- α-Al₂O₃ [#167], (C_O + C_Al) complex, charge +3, C1 symmetry, local vibrational mode: the 4th highest of 4: r2SCAN meta-GGA (remark: the structure may be metastable in r2SCAN; may lie within the host's longitudinal optical band) share of the mode's kinetic energy (on the defect's C with the longer distance to its nearest O) 0.64, share of the mode's kinetic energy (on an O 1.48 Å from the defect's C) 0.15, share of the mode's kinetic energy (on an O 1.51 Å from the defect's C) 0.05, share of the mode's kinetic energy (on an O 1.52 Å from the defect's C) 0.03, share of the mode's kinetic energy (on the defect's C with the shorter distance to its nearest O) 0.02, angle of the motion from the c axis (for the defect's C with the longer distance to its nearest O) 31 degrees
- wurtzite GaN, (Nᵢ + Si_Ga) complex, charge 0, Cs symmetry, local vibrational mode: the 8th highest of 11, in a phonon gap: r2SCAN meta-GGA share of the mode's kinetic energy (on an N 1.79 Å from the defect's Si, the higher in share of 2 such) 0.19, share of the mode's kinetic energy (on an N 1.79 Å from the defect's Si, the lower in share of 2 such) 0.19, share of the mode's kinetic energy (on the defect's N) 0.12, share of the mode's kinetic energy (on a nearby N) 0.10, share of the mode's kinetic energy (on an N 1.45 Å from the defect's N) 0.09, share of the mode's kinetic energy (on a Ga 1.86 Å from the defect's N) 0.05
- monoclinic HfO₂ [#14], (Nᵢ + Sn_Hf) complex, charge -1, at a 3-fold site of O, C1 symmetry, local vibrational mode: the only one, mainly a stretch of O-N: r2SCAN meta-GGA share of the mode's kinetic energy (on the defect's N) 0.55, share of the mode's kinetic energy (on an O 1.45 Å from the defect's N) 0.42
- zinc blende InP, (V_In + Si_In) complex, charge -2, Cs symmetry, local vibrational mode: the highest of 6 found about its light atoms, mainly a stretch of P-Si: r2SCAN meta-GGA (remark: further local modes may be missing) share of the mode's kinetic energy (on the defect's Si) 0.61, share of the mode's kinetic energy (on a P 2.25 Å from the defect's Si) 0.31, share of the mode's kinetic energy (on a P 2.33 Å from the defect's Si) 0.04, angle of the motion from a ⟨111⟩ direction (for the defect's Si) 15 degrees
- beta-Si₃N₄, (Hᵢ + P_Si) complex, charge 0, Cs symmetry, local vibrational mode: the highest of 3, mainly a stretch of N-H: r2SCAN meta-GGA share of the mode's kinetic energy (on the defect's H) 0.94, share of the mode's kinetic energy (on an N 1.00 Å from the defect's H) 0.06, angle of the motion from the c axis (for the defect's H) 90 degrees
- diamond-cubic Ge [#227], P_Ge, at the measured lattice, charge +1, Td symmetry, local vibrational mode: the only one, 3-fold degenerate: r2SCAN meta-GGA share of the mode's kinetic energy (on the defect's P) 0.77, share of the mode's kinetic energy (on a Ge 2.42 Å from the defect's P, the highest in share of 4 such) 0.05, share of the mode's kinetic energy (on a Ge 2.42 Å from the defect's P, the 2nd highest in share of 4 such) 0.05, share of the mode's kinetic energy (on a Ge 2.42 Å from the defect's P, the 3rd highest in share of 4 such) 0.05, share of the mode's kinetic energy (on a Ge 2.42 Å from the defect's P, the 4th highest in share of 4 such) 0.05
- α-quartz SiO₂, (Ge_Si + C_Si) complex, charge +1, C1 symmetry, local vibrational mode: the 2nd highest of 2: r2SCAN meta-GGA share of the mode's kinetic energy (on the defect's C) 0.68, share of the mode's kinetic energy (on an O 1.28 Å from the defect's C, the highest in share of 3 such) 0.14, share of the mode's kinetic energy (on an O 1.28 Å from the defect's C, the 2nd highest in share of 3 such) 0.13, share of the mode's kinetic energy (on an O 1.28 Å from the defect's C, the 3rd highest in share of 3 such) 0.02, angle of the motion from the c axis (for the defect's C) 69 degrees
- diamond cubic Si [Fd-3m], Ga on Si's site next to interstitial C, charge 0, C2v symmetry, local vibrational mode: the highest of 2: r2SCAN meta-GGA share of the mode's kinetic energy (on the defect's C) 0.82, share of the mode's kinetic energy (on a Si 1.82 Å from the defect's C, the higher in share of 2 such) 0.09, share of the mode's kinetic energy (on a Si 1.82 Å from the defect's C, the lower in share of 2 such) 0.09, angle of the motion from a ⟨110⟩ direction (for the defect's C) 0 degrees
- Hf1 O4 Zr1 [#7], (Hᵢ + Mg_Hf) complex, polar orthorhombic phase, Hf and Zr in alternate (001) planes, charge -1, C1 symmetry, local vibrational mode: the 2nd highest of 2, a bend or wag of H across its bond to O: r2SCAN meta-GGA share of the mode's kinetic energy (on the defect's H) 0.92
- monoclinic ZrO2 [P21/c], C on O's site next to interstitial H, charge -1, at a 4-fold site of O, C1 symmetry, local vibrational mode: the 2nd highest of 2, a bend or wag of H across its bond to C: r2SCAN meta-GGA (remark: the structure may be metastable in r2SCAN) share of the mode's kinetic energy (on the defect's H) 0.97
- 4H-SiC [#186], (Cᵢ + C_Si) complex, 4H polytype, charge +1, Cs symmetry, local vibrational mode: the 5th highest of 7, mostly of atoms other than the defect's C and C, in a phonon gap: r2SCAN meta-GGA share of the mode's kinetic energy (on a C 1.48 Å from the defect's C, the higher in share of 2 such) 0.16, share of the mode's kinetic energy (on a C 1.52 Å from the defect's C, the higher in share of 2 such) 0.14, share of the mode's kinetic energy (on a C 1.52 Å from the defect's C, the lower in share of 2 such) 0.12, share of the mode's kinetic energy (on a C 1.48 Å from the defect's C, the lower in share of 2 such) 0.09
- Hf1 O4 Si1 [#141], Hᵢ, charge +1, C1 symmetry, local vibrational mode: the 2nd highest of 4, a bend or wag of H across its bond to O: r2SCAN meta-GGA share of the mode's kinetic energy (on the defect's H) 0.90, share of the mode's kinetic energy (on an O 1.00 Å from the defect's H) 0.05, share of the mode's kinetic energy (on a nearby Si) 0.02, angle of the motion from the c axis (for the defect's H) 65 degrees